First-principles data

Cl/RhAl(110) (Al/Rh termination, O precoverage 8.9 nm⁻²), cell cross-section 1.01 nm^2; r2SCAN+rVV10//rev-vdW-DF2 (remark: the same calculation in rev-vdW-DF2 missed its lab check on clean surfaces; the surface itself rearranges; may include a further rebuilding of the surface); ΔE_ads (negative for stable adsorption): -3.90 eV; ΔE_ads relative to the clean surface (positive = weaker adsorption): -0.21 eV
Cu(acac)2 adsorbed on Al-terminated θ-CuAl2(001) precovered with 2.7 C2H5 per nm², 1.83 nm² cell, acac: acetylacetonate; RPBE//rev-vdW-DF2 (remark: the same calculation in rev-vdW-DF2 missed its lab check on clean surfaces; the surface itself rearranges; it may split as it lands); ΔE_ads (negative for stable adsorption): -1.36 eV
EtSH adsorbed on bare 4H-SiC(11-20), coverage 0.93 per nm², intact; r2SCAN+rVV10 (remark: this method missed its lab check; at best metastable, as a reacted form is lower in r2SCAN+rVV10); binding energy to the surface (negative if bound): -1.55 eV
acetic acid adsorbed on InP(100)-(2×2), ending in P dimers with one H each, molecular adsorbate, areal density 0.72 nm⁻²; rev-vdW-DF2//r2SCAN+rVV10 (remark: not checked against measurements); binding energy to the surface (negative if bound): -0.66 eV
SiH3N(CH3)2 on the Si-terminated RhSi(011) surface (MnP type, axes b < a < c) with a precoverage of 12.6 Si per nm², cell cross-section 1.58 nm^2; r2SCAN+rVV10//rev-vdW-DF2 (remark: the same calculation in rev-vdW-DF2 missed its lab check on clean surfaces; the search may have missed a lower arrangement of the layer); ΔE_ads (negative for stable adsorption): -0.99 eV
Ir(C2H4)2(acac) on Ir(211) with 4.4 Al atoms nm⁻² preadsorbed, 1.82 nm² cell, acac: acetylacetonate; rev-vdW-DF2 (remark: this method missed its lab check on clean surfaces; an adsorbed state may be short-lived); ΔE_ads (negative for stable adsorption): -3.59 eV
NH3 on Cp-precovered Mo(321) (2.4 Cp/nm²), cell cross-section 1.67 nm^2; r2SCAN+rVV10//rev-vdW-DF2 (remark: the same calculation in rev-vdW-DF2 missed its lab check on clean surfaces; the layer has a lower arrangement that the search missed); ΔE_ads (negative for stable adsorption): -0.77 eV
Ru(dmpd)2 adsorbed on Ru(10-15) precovered with 5.9 NH per nm², 1.69 nm² cell, dmpd: 2,4-dimethylpentadienyl; r2SCAN+rVV10//rev-vdW-DF2 (remark: the same calculation in rev-vdW-DF2 missed its lab check on clean surfaces; the layer rearranges into a higher form than its reference, and a lower one may exist; the search may have missed a lower arrangement of the layer); ΔE_ads (negative for stable adsorption): -2.19 eV